Sb4SSe2Te3, As substitutional on Se (As_Se) (6-fold site) in a sheet, 1-in-4 replacement / r²SCAN (remark: doubtful) / M_tot per cell: 0.336 Bohr magnetons / largest local magnetic moment (spin contribution): 0.061 Bohr magnetons
ordered Ge1.5Si1.5N4 in Pm, O substitutional on N (O_N) (site 4 of 8), 6.25% O doping / GGA-PBEsol / M_tot per cell: 0.999 Bohr magnetons / largest local magnetic moment (spin contribution): 0.304 Bohr magnetons
AlN (aluminium nitride), neutral Al self-interstitial (Al_i), supercell of 36 atoms / GGA-PBEsol (remark: doubtful) / M_tot per cell: 0.407 Bohr magnetons / largest local magnetic moment (spin contribution): 0.018 Bohr magnetons
β-Si3N4 in P63/m, S substituting for N (site 1 of 2), 1 in 24 / GGA-PBEsol / M_tot per cell: 1 Bohr magnetons / largest local magnetic moment (spin contribution): 0.026 Bohr magnetons
ScInAl2N4 in I-4, neutral N vacancy (V_N), supercell of 32 atoms / GGA-PBEsol (remark: doubtful) / M_tot per cell: 0.481 Bohr magnetons / largest local magnetic moment (spin contribution): 0.048 Bohr magnetons
ordered Zr0.5Ti0.5S2 in P-3m1, neutral Zr vacancy (V_Zr), supercell of 24 atoms / optB86b-vdW (remark: doubtful: the moment doesn't fit the electron count, so bands are partly filled on this k-mesh) / M_tot per cell: 1.794 Bohr magnetons / largest local magnetic moment (spin contribution): 0.182 Bohr magnetons
Cs2Mg2Br3I3 in Pm, Te substituting for I (site 1 of 3), 16.7% Te / GGA-PBEsol (remark: doubtful) / M_tot per cell: 0.333 Bohr magnetons / largest local magnetic moment (spin contribution): 0.141 Bohr magnetons
La2Ti2O7 (lanthanum dititanate) in Cmc21, N substitutional on O (N_O) (site 2 of 7), 7.14% N doping / DFT-LDA / M_tot per cell: 1 Bohr magnetons / largest local magnetic moment (spin contribution): 0.796 Bohr magnetons
Ni4TiGeO8 in F-43m, N substitutional on O (N_O) (next to 1 Ge), 12.5% N doping / GGA-PBEsol (remark: not the ground state) / M_tot per cell: 7 Bohr magnetons / largest local magnetic moment (spin contribution): 1.484 Bohr magnetons
Na4Li2MnCl8 in I4/mmm, neutral Li-on-Na antisite (Li_Na), supercell of 30 atoms / r²SCAN / M_tot per cell: 10 Bohr magnetons / largest local magnetic moment (spin contribution): 4.466 Bohr magnetons
K3TaO8 in I-42m, Ti substitutional on Ta (Ti_Ta), 1-in-4 replacement / r²SCAN / M_tot per cell: 1 Bohr magnetons / largest local magnetic moment (spin contribution): 0.111 Bohr magnetons
rutile TiO2 in P42/mnm, Nb substituting for Ti, 1 in 8 / r²SCAN (remark: doubtful) / M_tot per cell: 0.401 Bohr magnetons / largest local magnetic moment (spin contribution): 0.067 Bohr magnetons
KAgGeF6 in F-43m, In substituting for Ge, 1 in 4 / PBE+D3(BJ) / M_tot per cell: 1 Bohr magnetons / largest local magnetic moment (spin contribution): 0.243 Bohr magnetons
MnS (manganese monosulfide) in Cmc21, Se substitutional on S (Se_S), 1-in-16 replacement / LDA+U / M_tot per cell: 0.000 Bohr magnetons / largest local magnetic moment (spin contribution): 4.400 Bohr magnetons
CaZn3O4 in R3m, F substituting for O (site 2 of 4), 25% F / GGA-PBEsol (remark: doubtful) / M_tot per cell: 0.188 Bohr magnetons / largest local magnetic moment (spin contribution): 0.030 Bohr magnetons
HgTiN2 in P3m1, C substitutional on N (C_N) (4-fold site), 1-in-18 replacement / DFT-LDA (remark: doubtful: the moment doesn't fit the electron count, so bands are partly filled on this k-mesh) / M_tot per cell: 0.731 Bohr magnetons / largest local magnetic moment (spin contribution): 0.100 Bohr magnetons
alpha-LiFeO2-type lithium indate, Ti substitutional on In (Ti_In), 12.5% Ti doping / RPBE+U (remark: doubtful) / M_tot per cell: 0.293 Bohr magnetons / largest local magnetic moment (spin contribution): 0.231 Bohr magnetons
HfZr3O8 in Pmm2, F substituting for O (site 1 of 6), 12.5% F / r²SCAN / M_tot per cell: 1 Bohr magnetons / largest local magnetic moment (spin contribution): 0.145 Bohr magnetons
As2Te3, S substituting for As (3-fold site) in a sheet, 12.5% S / GGA-PBE (remark: doubtful) / M_tot per cell: 0.333 Bohr magnetons / largest local magnetic moment (spin contribution): 0.069 Bohr magnetons
K3SbSe4 in R3c, Sn substituting for Sb, 1 in 4 / PBEsol+D3(BJ) (remark: doubtful: the moment doesn't fit the electron count, so bands are partly filled on this k-mesh) / M_tot per cell: 0.750 Bohr magnetons / largest local magnetic moment (spin contribution): 0.216 Bohr magnetons
ScAlO3 in R3c, Pb substituting for Al, 25% Pb / mBJ / M_tot per cell: 1 Bohr magnetons / largest local magnetic moment (spin contribution): 0.220 Bohr magnetons
Ge3Sn3N8 in C2, neutral N vacancy (site 2 of 4), 28-atom cell / PBE+D3(BJ) (remark: doubtful) / M_tot per cell: 0.443 Bohr magnetons / largest local magnetic moment (spin contribution): 0.045 Bohr magnetons
HfGe3O8 in Cmmm, N substitutional on O (N_O) (site 1 of 3), 12.5% N doping / GGA-PBEsol / M_tot per cell: 1 Bohr magnetons / largest local magnetic moment (spin contribution): 0.659 Bohr magnetons
ordered InP0.6As0.4 in I-4m2, Si substitutional on In (Si_In) (site 2 of 3), 20% Si doping / DFT-LDA (remark: doubtful) / M_tot per cell: 0.331 Bohr magnetons / largest local magnetic moment (spin contribution): 0.220 Bohr magnetons